Compound  Space group  Theory  Result
trigonal Zn₆Te₅Se  P31m  DFT (PBEsol)  effective mass of electrons 0.09 m0
trigonal Sn₃Si₅C₄Ge₄  P3m1  r2SCAN meta-GGA  formation energy per atom 0.49 eV/atom
trigonal YGe₂SbTe₅  P3m1  GLLB-SC  computed minimum direct band gap 0.901 eV
cubic MnCo  Pm-3m  DFT (PBEsol)  electronic density of states near the Fermi level (within about 0.2 eV) 0.915 states/eV per atom; ⟨vF⟩ 2.959 10⁵ m/s; spin polarization near the Fermi level 80.46 %; maximum spin magnetic moment on a single atom 2.733 Bohr magnetons